Compound	Space group	Case	Theory	Remark	Result
periclase (MgO)	-	defect pair of a lithium-for-magnesium substitution and a lithium-for-magnesium substitution (LiMg–LiMg), charge 0, spin 1, about D2h symmetry, nucleus: Mg with 6 O at 2.07 to 2.12 Å, 2.12 Å from the atom with the most spin, mean of 4 alike	HSE	HSE06, which gave the structure, may spread the hole too far	CQ(²⁵Mg) 2.84 MHz; η 0.04; local spin population from Voronoi analysis -0.006 electrons; Ns↑ − Ns↓ in the atom's PAW sphere -0.001 electrons; local p-channel spin population (PAW-sphere projection) -0.001 electrons; atomic d spin population ρd (PAW sphere) -0.001 electrons
a single Nb adatom on hydroxylated monoclinic HfO2(-111), with 2.3 terminal OH and 2.3 bridging OH per nm²	-	unreacted with the surface	rev-vdW-DF2	the same calculation in r2SCAN+rVV10 missed its lab check; the program warned about an electronic state	energy released on adsorbing a free atom from vacuum (positive if exothermic) 2.99 eV
perovskite-type BaTiO₃ in which lanthanum replaces 1 of the barium atoms and aluminum replaces 1 of the titanium atoms in 8 formula units	-	one quasi-random cell, stress-free, space group R3m	r2SCAN+rVV10	not checked against measurements	O-projected weight of the valence band edge 0.99; titanium character of the conduction-band-edge states 0.91; oxygen character of the conduction-band-edge states 0.08
amorphous indium-zinc oxide (5:1 In:Zn)	-	O atom (bonded to 3 In; 2.86 Å from the defect) at an O vacancy (charge +2; the missing O was bonded to 3 In; nearest metals In at 2.5 Å, In at 2.6 Å, In at 2.6 Å, In at 3.4 Å and In at 3.4 Å)	HSE06 on r2SCAN geometries	such values missed their lab check; a learned potential made the glass	¹⁷O QCC (C_Q) 5.80 MHz
the reaction (CH3)2NNH2* → N(CH3)2* + NH2* on Mo(110) precovered with 1.7 PhEt per nm²	-	1.75 nm² cell, PhEt: ethylbenzene	harmonic transition-state theory on RPBE//rev-vdW-DF2	the search may have missed a lower arrangement of the layer; may be too fast, as any rise to the separated fragments isn't counted; the reactant is unbound in this method, so this means little	log₁₀ of the forward rate constant kf (s⁻¹) at 200 °C 9.1; log₁₀ of the forward rate constant kf (s⁻¹) at 300 °C 9.9; log₁₀ of the forward rate constant kf (s⁻¹) at 400 °C 10.5
wet-etch step in which HCl(aq) cleaves the Ga-O bond of Ga(OH)₂(H₂O)-OIn(OH)₂(H₂O) (a cluster standing in for IGZO, ITO or another oxide of In, Ga, Zn or Sn)	-	3 further explicit waters, etchant at 1 mol/L, its parts already together, a path on which the metal first binds the new group	ωB97M-V/C-PCM//B3LYP-D4	this method missed its lab check; the change with temperature is unreliable; the metal has fewer neighbors than in many solids, so may react far more easily than its film; the metal may hold too few waters; ωB97M-V's barriers on metals are below measured ones; forms with a further bridge, which can be much lower, were left out	lg(k/s⁻¹) per bond from Eyring theory at 80 °C and c(preassociated etchant) = 1 mol/L 8.6
Al–Cl bond scission in Al(Me-amd)Cl₂* yielding Al(Me-amd)Cl* + Cl* on the Al/Ru termination of RuAl(110)	-	Me-amd: N,N'-dimethylacetamidinate	r2SCAN+rVV10//rev-vdW-DF2	the same calculation in rev-vdW-DF2 missed its lab check; the slab's lower magnetic state isn't used	forward barrier Ea,fwd, referenced to the adsorbed reactant 0.14 eV; apparent activation energy relative to the gas-phase reactant -2.33 eV
amorphous In2O3	-	reaction In-O + H2 → In-H + H-O of one molecule with one In-O bond, at one 2.24 Å bond picked as typical, with the attacked In bonded to 6 O, and the leaving O to 4 In at angles of 97°, 99° and 111° to the bond, at the transition state	r2SCAN+rVV10	a learned potential made the glass; reducing the cations instead may be far more favourable	imaginary normal-mode frequency with the remainder of the glass matrix immobilized 249 1/cm; In(attacked)–O(leaving) distance 3.21 Å; In–H distance (attacked atom to the molecule's attacking atom) 2.06 Å; distance d(H–H) between the molecule's attacking atom and the atom being transferred 0.82 Å; distance of the transferred hydrogen atom from the leaving oxygen atom 1.51 Å
amorphous gallium-zinc oxide (5:1 Ga:Zn)	-	O atom (bonded to 2 Ga and 1 Zn; 3.45 Å from the defect) at an O vacancy holding one H (charge +1; as H on metal; the missing O was bonded to 2 Ga and 1 Zn; nearest metals Ga at 1.8 Å, Ga at 2.2 Å, Zn at 2.4 Å, Ga at 2.9 Å and Ga at 3.1 Å)	r²SCAN	not checked against measurements; a learned potential made the glass; without the cell's charged background, about 0.2 eV higher per unit of positive charge; with the core hole its sign may differ	initial-state O 1s core-level binding energy shift relative to the O average in the defect-free film -0.14 eV; O 1s binding energy shift in the initial-state approximation, relative to the same atom without the defect -0.06 eV
reaction Ru(hfac)2(CO)2* → Ru(CF3C(O)CC(CF3)O)(hfac)(CO)2* + H* on Ru(0001) precovered with 23.9 B per nm²	-	1.59 nm² cell, hfac: hexafluoroacetylacetonate	harmonic transition-state theory on r2SCAN+rVV10//rev-vdW-DF2	the same calculation in rev-vdW-DF2 missed its lab check on clean surfaces' barriers; the barrier may be too high, as the path starts above the reactants' lowest state; the search may have missed a lower arrangement of the layer; may be too fast, as any rise to the separated fragments isn't counted	log₁₀ of the forward rate constant kf (s⁻¹) at 200 °C 0.0; log₁₀ of the forward rate constant kf (s⁻¹) at 300 °C 2.3; log₁₀ of the forward rate constant kf (s⁻¹) at 400 °C 3.9; reactive sticking coefficient at 300 °C (log10) -6.2
AlH(MeCp) adsorbed on Al-terminated D023-ZrAl3(110)	-	-	optB88-vdW//rev-vdW-DF2	the same calculation in rev-vdW-DF2 missed its lab check	E_form (ref. Al(s), CH₄(g), H₂(g)) 4.90 eV
cubic Mo₃Si	Pm3̄n	chlorine interstitial (Clᵢ), under 1 bar of Cl2, if no compound forms	RPBE on rescaled r2SCAN geometries	not checked against measurements	log10 of the chlorine solubility (atoms per host atom) at 100 °C -107.1; log10 of the chlorine solubility (atoms per host atom) at 400 °C -61.4; log10 of the chlorine solubility (atoms per host atom) at 800 °C -40.1
Si(110) with a monolayer of H (one on each outermost Si atom)	-	etch step (*Si)(*SiH)Si(OH)2 + H2O(g) + NH3(g) → (*Si)Si(OH)3 + *SiH2 + NH3(g) (H2O breaking the Si-Si chain bond, with NH3 as the proton's relay; once the site has reacted with 1 H2O), 1.25 nm² cell	HSE06-D3(BJ)//r2SCAN+rVV10	not checked against measurements; other bonds change too	reaction energy ΔEr (free reactants → free products) -0.19 eV; reaction energy from separated reactants to adsorbed products -0.32 eV; energy required to desorb the volatile reaction product 0.13 eV
cubic Ta	Im3̄m	molybdenum atoms randomly occupying tantalum lattice sites, 12.0 per 100 lattice sites	GGA-PBEsol	-	closest Mo···Mo contact 2.76 Å; minimum Mo–Ta nearest-neighbor distance 2.73 Å; closest Ta···Ta contact 2.77 Å
dimerized (100) surface of Si₀.₅Ge₀.₅ with (2×1) periodicity and one chlorine atom adsorbed on each dimer atom	-	surface Ge atom (bonded to 3 Si, and to C of the adsorbate; 2.0 Å below the adsorbate-free surface's top heavy atom) beside reacted AlMe2(OiPr) (split into C4H10AlClO (with Cl from the slab, with no bond to the surface) and CH3 (on Ge)), coverage 0.82 per nm²	r2SCAN on r2SCAN+rVV10 geometries	one random arrangement of the alloy; other products may be lower	initial-state Bader charge of Ge (no core hole) 0.18 e; Bader charge of Ge with the core hole (hole charge included) -0.48 e
six-coordinated surface site of GaF₃(011̄2)	-	reaction Ga* + F* + C2H6(g) → Ga(C2H5)* + HF(g) at a top Ga atom (originally bonded to 6 F), 2.01 nm² cell	rev-vdW-DF2//r2SCAN+rVV10	not checked against measurements; a state may be metastable	reaction energy ΔE for taking up the ligand 0.59 eV